DFT results

Crystal; System; Method; Remark; Adsorption energy of the intact molecule, negative when bound [eV]
bare Ru(0001) surface; "HfCl4 adsorbed on a full inhibitor layer of trimethylamine (bound by NMe3 → C3H8N* + ½ H2; 3.2 per nm²), lateral cell area: 1.57 nm²"; optB88-vdW//r2SCAN+rVV10; "not checked against measurements; it binds more strongly between the inhibitors"; -0.61
amorphous SiO2 with 4.1 OH/nm²; butyl(dimethylamino)dimethylsilane adsorbed, lateral cell area: 1.45 nm²; r2SCAN+rVV10; "not checked against measurements; one patch of a glass that a learned potential made; the slab has a lower form"; -1.21
bare Cu(111) surface; "HfCl4 adsorbed on a full inhibitor layer of benzenethiol (bound by PhSH → C6H5S* + ½ H2; 5.4 per nm²), lateral cell area: 1.48 nm²"; rev-vdW-DF2//r2SCAN+rVV10; not checked against measurements; -0.33
amorphous Al2O3 with 7.2 OH/nm²; "MoCl5 adsorbed on a full inhibitor layer of benzotriazole (bound by benzotriazole + OH* → C6H4N3* + H2O; 3.6 per nm²), less one molecule per cell,, lateral cell area: 1.11 nm²"; optB88-vdW//r2SCAN+rVV10; "not checked against measurements; one patch of a glass that a learned potential made; the slab has a lower form"; -1.64
amorphous HfO2 with 6.7 OH/nm²; "methoxo(methyl)bis(methylcyclopentadienyl)hafnium adsorbed on a full inhibitor layer of acetylacetone (enol) (bound by Hacac + OH* → C5H7O2* + H2O; 3.3 per nm²), lateral cell area: 1.19 nm²"; optB88-vdW//r2SCAN+rVV10; "not checked against measurements; one patch of a glass that a learned potential made"; -1.01
a-Si3N4 slab terminated by NH2 (4.3 nm⁻²) and NH (4.3 nm⁻²); ethanethiol adsorbed, lateral cell area: 1.16 nm²; r2SCAN+rVV10; "not checked against measurements; one patch of a glass that a learned potential made; the slab has a lower form"; -0.67
bare Mo(110) surface; "Mo(CO)6 adsorbed on a full inhibitor layer of 2,2,6,6-tetramethyl-3,5-heptanedione (enol) (bound by Hthd → C11H19O2* + ½ H2; 1.3 per nm²), less one molecule per cell,, lateral cell area: 1.54 nm²"; r2SCAN+rVV10; "not checked against measurements; the adsorbed molecule has taken so much charge that it has all but reacted"; -5.40
bare W(110) surface; "tetrakis(ethylmethylamido)hafnium adsorbed on a full inhibitor layer of acetylacetone (enol) (bound by Hacac → C5H7O2* + ½ H2; 2.7 per nm²), lateral cell area: 1.48 nm²"; rev-vdW-DF2//r2SCAN+rVV10; not checked against measurements; -0.75
pristine (100) surface of TiN; "bis(ethylcyclopentadienyl)ruthenium adsorbed on a full inhibitor layer of trimethoxy(propyl)silane (bound by Si(nPr)(OMe)3 → SiC5H13O2* + CH3O*; 1.7 per nm²), lateral cell area: 1.78 nm²"; optB88-vdW//r2SCAN+rVV10; "not checked against measurements; its electronic state is in doubt"; -0.85